Calculated properties

hydroxylated monoclinic HfO2 (-111) facet with 2.3 terminal OH and 2.3 μ-OH groups per nm², Hf atom (bonded to 4 F, and to 2 O of the surface) of intact adsorbed HfF4, surface coverage 0.76 nm⁻²
functional: r2SCAN+rVV10
shortest Hf–F bond length: 1.91 Å
largest bonded Hf–F distance: 2.07 Å
smallest r(Hf–O) to a substrate atom: 2.18 Å
distance from Hf to the farthest surface O atom bonded to it: 2.19 Å
height along the surface normal, measured from the adsorbate-free slab's topmost heavy atom: 0.9 Å